Simulation summary

## a-Al2O3 (7.2 F/nm²), surface Al atom (bonded to 2 F and O, and to Cl of the adsorbate; 0.2 Å above the adsorbate-free surface's top heavy atom) beside reacted SiHCl3 (split into Cl2HSi (on O) and Cl (on Al)), coverage 0.90 per nm²
r2SCAN ΔSCF on r2SCAN+rVV10 geometries results
remark: its lab check passed, but had no case like this; one small patch, and a learned potential made the glass; the surface is metastable, as it has a lower form; its calibration, in a metal, may not carry over; other products may be lower
core-level Al 2p3/2 binding energy (from the vacuum level of the adsorbate-free surface, calibrated to one measured line): 80.84 eV

## amorphous CaMgSi2O6, reaction Si-O + HF → Si-F + H-O of one molecule with one Si-O bond, at one 1.6 Å bond picked for a low transition state, with the attacked Si bonded to 4 O, and the leaving O to 1 Si and 2 Ca at angles of 94° and 134° to the bond
transition-state theory on r2SCAN+rVV10 results
remark: not checked against measurements; a learned potential made the glass; other bonds change too; the search is unsure in glasses with a metal; rough, as the saddle's unstable mode wasn't resolved; the attacked bond doesn't fully break; no tunnelling or back reaction
log10 of the rate per bond in s⁻¹ (in equilibrium with the gas at 1 bar, 400 °C): 7.5
log10 of the rate per bond in s⁻¹ (in equilibrium with the gas at 1 bar, 900 °C): 6.6

## intermediate in the aqueous oxidation of the Si-Si bond of Si(OH)2-Si on an edge of a ten-atom cage cut from silicon and capped with H, as on a (100) face (a cluster model of silicon) by H2SO5, 3 further explicit waters, etchant at 1 mol/L, its parts already together, multistep oxidation; at this point: adduct
B3LYP-D4/C-PCM results
Si-Si distance (bond to the leaving group): 2.352 Å

## bare Ni(111), ordered monolayer of the thiol C6H6S (R-SH → RS* + ½ H2, R = phenyl), 3.21 molecules per nm², 1 per cell
optB88-vdW on rev-vdW-DF2 geometries results
remark: not checked against measurements; a ring has leant over, and binds through its carbons
reaction energy per molecule (from the uncoated surface and the gas, negative if favourable): -1.95 eV

## CH3OH* → CH3O* + H* on Ir(111) already carrying 7.8 × 10¹⁴ Cl adatoms/cm², 1.03 nm² cell
harmonic transition-state theory on r2SCAN+rVV10//rev-vdW-DF2 results
remark: the same calculation in rev-vdW-DF2 missed its lab check on clean surfaces' barriers; the layer rearranges into a higher form than its reference, and a lower one may exist; the search may have missed a lower arrangement of the layer
log10 of the forward rate constant in s⁻¹ (200 °C): -2.1
log10 of the forward rate constant in s⁻¹ (300 °C): 0.5
log10 of the forward rate constant in s⁻¹ (400 °C): 2.4
log10 of the backward rate constant in s⁻¹ (300 °C, per site at unit coverages): 9.5
log10 of the reaction probability per collision from the gas (300 °C, if the layer doesn't block it): -10.2

## Si3N4 on polar-face Al0.25Ga0.75N, Ga atom (bonded to 4 N at 1.94 to 1.96 Å; 4.3 Å from the defect's centre; 5.9 Å into the Al0.25Ga0.75N from the interface at the metal face (0001) of Al0.25Ga0.75N) at interstitial H (charge +1; 3.9 Å into the Al0.25Ga0.75N from the interface at the metal face (0001) of Al0.25Ga0.75N) in a stack
HSE06 ΔSCF results
remark: atoms' shifts narrowly missed their lab check; one small model of the interface
core-level Ga 2p binding-energy shift (relative to the same atom without the defect): 0.27 eV

## amorphous 2:3:1 indium-gallium-zinc oxide, O atom (bonded to 2 In and 1 Ga; 3.22 Å from the defect) at interstitial H (charge -1; as H on metal; nearest metals Ga at 1.7 Å, Zn at 1.8 Å, Ga at 2.7 Å, Ga at 3.1 Å and In at 3.2 Å)
HSE06 on r2SCAN geometries results
remark: such values missed their lab check; a learned potential made the glass; usually not the lowest form at this charge
quadrupole coupling C_Q of ¹⁷O: 4.37 MHz

## adlayer of Me-amd on Al/Cu-terminated η2-CuAl(001) (axes b < c < a), 1.23 nm² cell, Me-amd: N,N'-dimethylacetamidinate
r2SCAN+rVV10//rev-vdW-DF2 results
remark: not checked against measurements
mean formation energy per adsorbate (0.8 per nm², against CH4(g), NH3(g) and H2(g)): 2.59 eV
mean formation energy per adsorbate (1.6 per nm², against CH4(g), NH3(g) and H2(g)): 2.65 eV
mean formation energy per adsorbate (2.4 per nm², against CH4(g), NH3(g) and H2(g)): 2.74 eV
mean formation energy per adsorbate (3.2 per nm², against CH4(g), NH3(g) and H2(g)): 2.99 eV
mean formation energy per adsorbate (4.1 per nm², against CH4(g), NH3(g) and H2(g)): 3.55 eV

## the reaction RhCl(CO)2* + H* → Rh(CO)2* + HCl* on Al/Rh-terminated RhAl(110) precovered with 11.9 H per nm², 1.01 nm² cell
harmonic transition-state theory on r2SCAN+rVV10//rev-vdW-DF2 results
remark: the same calculation in rev-vdW-DF2 missed its lab check on clean surfaces' barriers; may be too fast, as any rise to the separated fragments isn't counted
log10 of the forward rate constant in s⁻¹ (200 °C, per site at unit coverages): -0.6
log10 of the forward rate constant in s⁻¹ (300 °C, per site at unit coverages): 1.9
log10 of the forward rate constant in s⁻¹ (400 °C, per site at unit coverages): 3.7

## cubic BN (F-43m) with S/(S+N) = 6.25% (5.3×10²¹ cm⁻³), periodic array of neutral dopants, at the undoped r2SCAN lattice, no spin-orbit coupling
LAK on r2SCAN geometries results
remark: not checked against measurements
band velocity relative to the undoped band's (corrected for the array's band folding, at the Fermi surface): 0.93
spectral weight kept by the unfolded band (at the Fermi surface): 90 %
share of the band on S (at the Fermi surface): 14 %
share of the band on the replaced atom before doping (at the Fermi surface): 2.0 %

## the gas-phase dissociation Cr(CO)5(NCMe)⁻ (in loosely held pieces) → Cr(CO)4(NCMe)⁻ (rearranged) + CO, NCMe: acetonitrile
ωB97M-V//ωB97X-D3(BJ) results
remark: not checked against measurements; the double hybrid and the other functionals disagree; the ion may have a lower form
dissociation energy at 0 K: 1.38 eV

## the reaction Ti(CH3)Cl3* → TiCl3* + CH3* on Si/Ti-terminated Ti5Si3(0001)
RPBE//rev-vdW-DF2 results
remark: a stray imaginary mode, so a lower structure may lie near; the program warned about an electronic state; it probably has a faster way to split
energy of the transition state relative to the gas-phase reactant: -0.81 eV

## atomic H adsorbed on Si-terminated tetragonal MoSi2(112) precovered with 3.6 (Cp) per nm², 1.65 nm² cell
RPBE//rev-vdW-DF2 results
remark: the same calculation in rev-vdW-DF2 missed its lab check on clean surfaces; the search may have missed a lower arrangement of the layer
formation energy (against H2(g)): -0.08 eV

## In-Ga-O in the amorphous phase (In:Ga at. ratio 1:2), Ga atom (bonded to 4 O; 3.50 Å from the defect) at interstitial H (charge -1; as H on metal; nearest metals Ga at 1.7 Å, In at 1.9 Å, Ga at 3.1 Å, Ga at 3.2 Å and In at 3.2 Å)
LAK on r2SCAN geometries results
remark: such values missed their lab check; a learned potential made the glass; usually not the lowest form at this charge; includes a lasting rearrangement of the glass
quadrupole coupling C_Q of ⁷¹Ga: -11.1 MHz

## Ga2O3 in the amorphous phase, Ga atom (bonded to 4 O; to 5 O without the defect; 3.47 Å from the defect) at an O vacancy (charge +2; the missing O was bonded to 3 Ga; nearest metals Ga at 1.9 Å, Ga at 1.9 Å, Ga at 2.0 Å, Ga at 3.1 Å and Ga at 3.2 Å)
r2SCAN results
remark: such values missed their lab check; a learned potential made the glass
quadrupole coupling C_Q of ⁷¹Ga: 26.6 MHz
field-gradient asymmetry η: 0.09

## polar Pca2_1 ZrO2(001) slab between the (110) faces of two molybdenum electrodes shorted together, 8 cation planes thick, bcc Mo strained to fit the film, abrupt single-domain model, polarization counted from cubic fluorite, with 1/2 H added for each outermost cation at its top interface, polarized toward the top interface, planes counted from the interface that the polarization points away from
r2SCAN+rVV10 results
remark: not checked against measurements
mean cation Bader charge in cation plane 1: 2.45 e
mean cation Bader charge in cation plane 2: 2.68 e
mean cation Bader charge in cation plane 3: 2.68 e
mean cation Bader charge in cation plane 4: 2.68 e
mean cation Bader charge in cation plane 5: 2.68 e
mean cation Bader charge in cation plane 6: 2.68 e

## CH3C(CH2)CH2 adsorbed on Hf/N-terminated HfN(100)
RPBE//rev-vdW-DF2 results
remark: the same calculation in rev-vdW-DF2 missed its lab check
formation energy (against CH4(g) and H2(g)): 3.38 eV

## hexagonal TaN (space group #189), bismuth diffusion via vacancies, on Ta's site, paired with a vacancy of Ta
optB86b-vdW on r2SCAN geometries results
remark: not checked against measurements; activation energies built on it missed their lab check
migration barrier (along [001]): 4.71 eV
upper bound on the migration barrier (in all three dimensions): 6.23 eV
top of the highest hop in which the guest moves (above the lowest guest-vacancy pair): 0.39 eV

## polar orthorhombic (Pca21) ZrO2 with Zn on 3.12% of the cation sites and compensating vacancies on 1.56% of the O sites, (111) film at -2% biaxial strain, one quasi-random Zr31ZnO63 cell, uniform polarization reversal with the polar and spacer layers swapping roles
r2SCAN+rVV10 results
remark: this method missed its lab check; real films switch at far lower fields
intrinsic coercive field from the path's steepest slope (forward): 7.8 MV/cm
intrinsic coercive field from the path's steepest slope (backward): 5.0 MV/cm

## In-Ga-O in the amorphous phase (In:Ga at. ratio 3:1), O atom (bonded to 4 In; 3.75 Å from the defect) at an O vacancy (charge +2; the missing O was bonded to 3 In; nearest metals In at 2.2 Å, In at 2.3 Å, In at 2.4 Å, Ga at 3.6 Å and Ga at 3.8 Å)
r2SCAN results
remark: not checked against measurements; a learned potential made the glass; includes a lasting rearrangement of the glass; without the cell's charged background, about 0.2 eV higher per unit of positive charge; with the core hole its sign may differ
initial-state O 1s binding-energy shift (relative to its element's mean in the defect-free film): 0.14 eV
initial-state O 1s binding-energy shift (relative to the same atom without the defect): 0.10 eV

## polar Pca2_1 HfO2(111) slab between the (0001) faces of two ruthenium electrodes shorted together, 6 cation planes thick, hcp Ru strained to fit the film, abrupt single-domain model, polarization counted from cubic fluorite, with 1/2 H added for each outermost cation at its top interface, polarized away from the top interface
RPBE on r2SCAN+rVV10 geometries results
remark: the same calculation in HSE06 missed its lab check
electron barrier (interface that the polarization points away from): 2.10 eV
electron barrier (interface that the polarization points toward): 2.16 eV
hole barrier (interface that the polarization points away from): 2.44 eV
hole barrier (interface that the polarization points toward): 2.38 eV

## bare Mo(110), band of the skeletal bend at CH bonded to two C and two Mo (mixed with the skeletal bend at CH bonded to two C and Mo; the lower in wavenumber of 2 such; one mode per cell) at the reacting site after the step C5H5* → C5H4* + H* (earlier: Cp is adsorbed alone), 1.1 nm² cell
PBEsol results
remark: not checked against measurements; the product may have lower forms
infrared intensity (per cell, field normal to the surface): 0.0 km/mol

## Cu(100) (clean surface), ordered monolayer of the alcohol C18H38O (R-OH → RO* + ½ H2, R = octadecyl)
r2SCAN+rVV10 on rev-vdW-DF2 geometries results
remark: not checked against measurements; a small difference, which magnifies errors
reaction energy per added molecule (on going from 3.94 to 4.51 per nm², negative if favourable): -2.2 eV
reaction energy per added molecule (on going from 4.51 to 5.26 per nm², negative if favourable): -2.2 eV

## cubic ZrN (space group #225), one excess Ga atom, having taken the site of one N, which it pushed off
r2SCAN results
Bader charge of Ga: -0.92 e
magnetic moment of Ga: 0 μB
relaxation volume: 23.9 Å³
shortest Ga-N distance: 1.85 Å